Calculated properties

GFN1-xTB (tight binding) gives GaAl2BAs4 (space group Cm) (+2.4% uniaxial strain along [100]) an energy difference ΔE with respect to the unstrained lattice of 3.339 meV atom⁻¹ and a uniaxial tensile stress (negative in compression) of 2.251 GPa.
optB86b-vdW predicts that cristobalite-type BAsO4 (biaxial ε_∥ = +1.5%, (001) plane) has an energy difference ΔE with respect to the unstrained lattice of 0.673 meV atom⁻¹ and a mean in-plane stress σ_∥ (positive = tensile) of 0.924 GPa.
GFN1-xTB (tight binding) predicts that Sn3Ge5 (space group Cm, #8) (+6.75% [010]/[100] shear strain) has an energy difference ΔE with respect to the unstrained lattice of 0.200 meV atom⁻¹ and a shearing stress (τ) of 1.677 GPa.
PBE predicts that tetragonal GeO2 (biaxial ε_∥ = -1%, (100) plane) has an energy difference ΔE with respect to the unstrained lattice of 2.368 meV atom⁻¹ and a mean in-plane stress σ_∥ (positive = tensile) of -3.641 GPa.
PBEsol predicts that AlGa3O6 (space group Cm, #8) (biaxial ε_∥ = +2%, (010) plane) has an energy difference ΔE with respect to the unstrained lattice of 8.578 meV atom⁻¹ and a mean in-plane stress σ_∥ (positive = tensile) of 7.257 GPa.
EAM (force field) predicts that Ag3Cu3Al2 (space group R-3m) (-3.6% biaxial strain in the (0001) plane) has an energy difference ΔE with respect to the unstrained lattice of 20.07 meV atom⁻¹ and a mean in-plane stress σ_∥ (positive = tensile) of -6.057 GPa.
SevenNet-l3i5 (machine-learned potential) predicts that Si2GeO6 (space group C222) (-1.2% biaxial strain in the (100) plane) has an energy difference ΔE with respect to the unstrained lattice of 2.207 meV atom⁻¹ and a mean in-plane stress σ_∥ (positive = tensile) of -1.980 GPa.
Tersoff (force field) gives 10H-SiC (space group P3m1, #156) ([1-100] axis strained uniaxially by -1%) an energy difference ΔE with respect to the unstrained lattice of 1.441 meV atom⁻¹ and a uniaxial tensile stress (negative in compression) of -4.704 GPa.
MACE-MPA-0 (machine-learned potential) predicts that TaNO (space group C2/m) (-1.6% uniaxial strain along [001]) has an energy difference ΔE with respect to the unstrained lattice of 2.857 meV atom⁻¹ and a uniaxial tensile stress (negative in compression) of -4.058 GPa.
PET-MAD-S 1.6 (machine-learned potential) gives TiTaVSi6 (space group P2, #3) ([010] axis strained uniaxially by +3%) an energy difference ΔE with respect to the unstrained lattice of 12.65 meV atom⁻¹ and a uniaxial tensile stress (negative in compression) of 9.876 GPa.
PET-OMat-S (machine-learned potential) predicts that orthorhombic PbCl2 (biaxial ε_∥ = +3%, (001) plane) has an energy difference ΔE with respect to the unstrained lattice of 5.980 meV atom⁻¹ and a mean in-plane stress σ_∥ (positive = tensile) of 1.062 GPa.
PBEsol predicts that In4Ga2P3As3 (space group Cm, #8) (biaxial ε_∥ = -1%, (001) plane) has an energy difference ΔE with respect to the unstrained lattice of 2.340 meV atom⁻¹ and a mean in-plane stress σ_∥ (positive = tensile) of -1.378 GPa.
PET-MAD-S 1.6 (machine-learned potential) predicts that shandite-type Ni3Sn2S2 (biaxial ε_∥ = +3%, (11-20) plane) has an energy difference ΔE with respect to the unstrained lattice of 10.14 meV atom⁻¹ and a mean in-plane stress σ_∥ (positive = tensile) of 3.024 GPa.
SevenNet-0 (machine-learned potential) gives Li3Ni3TeO8 (space group R-3m, #166) (-2.4% (0001) biaxial strain, out-of-plane dimension fixed) an energy difference ΔE with respect to the unstrained lattice of 9.118 meV atom⁻¹ and a mean in-plane stress σ_∥ (positive = tensile) of -6.357 GPa.
PBE predicts that TaNb4P5 (space group P-6m2, #187) (biaxial ε_∥ = +2%, (0001) plane) has an energy difference ΔE with respect to the unstrained lattice of 8.966 meV atom⁻¹ and a mean in-plane stress σ_∥ (positive = tensile) of 4.796 GPa.
MEAM (force field) gives MnFeNi2 (space group Pmmm, #47) (+2.25% [001]/[010] shear strain) an energy difference ΔE with respect to the unstrained lattice of 1.431 meV atom⁻¹ and a shearing stress (τ) of 1.757 GPa.
PET-OMAD-S+D3(BJ) (machine-learned potential) predicts that Y2Sc2AlInN6 (space group P2/m) (-4.5% biaxial strain in the (001) plane) has an energy difference ΔE with respect to the unstrained lattice of 70.49 meV atom⁻¹ and a mean in-plane stress σ_∥ (positive = tensile) of -23.14 GPa.
PBEsol gives 2H-CuScO2 (space group P63/mmc) (-3% biaxial strain in the (0001) plane, other dimensions held) an energy difference ΔE with respect to the unstrained lattice of 23.94 meV atom⁻¹.
PBE+D3(BJ) gives a freestanding sheet of CuSnO2 (uniaxial ε = +1% along the shortest lattice translation) an energy difference ΔE with respect to the unstrained lattice of 0.594 meV atom⁻¹ and a uniaxial stress (tension positive) of 0.533 N/m.
PET-OMat-S (machine-learned potential) gives C15 HfCo2 (space group Fd-3m) (+3% uniaxial strain along [001], other dimensions held) an energy difference ΔE with respect to the unstrained lattice of 8.603 meV atom⁻¹ and a uniaxial tensile stress (negative in compression) of 6.522 GPa.
PET-OMat-S+D3(BJ) (machine-learned potential) predicts that Sc3InN4 (space group P-43m, #215) (biaxial ε_∥ = -1%, (111) plane) has an energy difference ΔE with respect to the unstrained lattice of 2.177 meV atom⁻¹ and a mean in-plane stress σ_∥ (positive = tensile) of -2.411 GPa.
PBE+D3(BJ) gives In4Se3S (space group P3m1) (+1% biaxial strain in the (0001) plane) an energy difference ΔE with respect to the unstrained lattice of 1.329 meV atom⁻¹ and a mean in-plane stress σ_∥ (positive = tensile) of 0.741 GPa.
PET-OMAD-S (machine-learned potential) predicts that MoCoSi (space group Amm2, #38) (uniaxial strain ∥ [001]: +1.5%, transverse dimensions constant) has an energy difference ΔE with respect to the unstrained lattice of 3.563 meV atom⁻¹ and a uniaxial tensile stress (negative in compression) of 6.177 GPa.
PET-MAD-S 1.6 (machine-learned potential) predicts that CaTiMoO6 (space group P312) (-1% uniaxial strain along [0001]) has an energy difference ΔE with respect to the unstrained lattice of 0.339 meV atom⁻¹ and a uniaxial tensile stress (negative in compression) of -0.883 GPa.